DFT results

| compound | symmetry | system | functional | remark | result | experiment |
|---|---|---|---|---|---|---|
| monoclinic Ga2Al2GeO8 | Cm | +0.8% biaxial strain in the (001) plane | DFT-PBE | - | a-axis length 12.25 angstrom; b 3.019 angstrom; c lattice constant 9.372 angstrom; crystallographic density Dx 4.616 g cm⁻³; ⟨dNN⟩ 1.848 angstrom; distance from aluminum to the closest atom in its first coordination shell 1.780 angstrom | - |
| rhombohedral AuZn3 | R-3m | - | DFT-PBE | - | computed band gap Eg 0.00 eV | AuZn3 (primitive cubic, Pm-3n): band gap = 0 eV (a metal, no gap) |
| orthorhombic Ti2CN | Pmm2 | -1.2% biaxial strain in the (100) plane | DFT (LDA) | - | density of electronic states g(E) within roughly 0.2 eV on either side of the Fermi level 0.765 states/eV per atom; Fermi velocity averaged over the Fermi surface 2.319 10⁵ m/s | - |
| tetragonal Sr3Zr2SnO9 | P4/mmm | - | rigid-ion Morse (force field) | - | second-order elastic constant C44 76.48 GPa; Poisson's ratio νH in the Hill approximation 0.260; longitudinal wave speed cL in a polycrystal 7.399 km s⁻¹; polycrystalline transverse sound velocity 4.213 km s⁻¹; Debye temperature derived from elastic moduli 577.0 K | - |
| hexagonal IrRhCu6 | P-6m2 | +0.8% biaxial strain in the (0001) plane | DFT-PBEsol | - | V/N 12.2 Å^3/atom | - |
| orthorhombic MnFe3 | Pmm2 | -1.6% biaxial strain in the (010) plane | DFT-PBE | - | density of electronic states g(E) within roughly 0.2 eV on either side of the Fermi level 1.171 states/eV per atom; Fermi velocity averaged over the Fermi surface 2.984 10⁵ m/s; strain-induced change in total energy 11.39 meV atom⁻¹; average in-plane stress (tensile positive) -11.19 GPa | - |
| tetragonal SrCaMn2O6 | P4/mmm | - | DFT-PBE | not the ground state; doubtful | density of electronic states g(E) within roughly 0.2 eV on either side of the Fermi level 0.147 states/eV per atom; spin polarisation of the electronic states near the Fermi level 82.10 % | - |
| cubic SrYZnTaO6 | F-43m | - | HSE06@PBE | - | computed lowest direct band-gap energy E_dir 4.993 eV | - |
| orthorhombic W2Se3Te | Pmm2 | - | PET-OMat-S+D3(BJ) (machine-learned potential) | without LO-TO splitting | highest Γ-point phonon frequency 298 cm^-1 | - |
| Sn2S2SeTe | P3m1 | -1.5% uniaxial strain along [0001], other dimensions held | PBE+D3(BJ) | - | ⟨dNN⟩ 2.696 angstrom; distance from tin to the closest atom in its first coordination shell 2.616 angstrom; d_max from Sn to its first coordination shell 2.931 angstrom | - |
| cubic Laves phase LaAl2 | Fd-3m | - | DFT-r2SCAN | - | softest optical mode frequency at q = 0 (negative if unstable) 107.8 cm^-1 | - |
| orthorhombic In2O3 | Pbca | +0.75% shear strain between [100] and [001] | DFT-PBEsol | doubtful | orientationally averaged effective hole mass (harmonic average) 2.463 m₀ | - |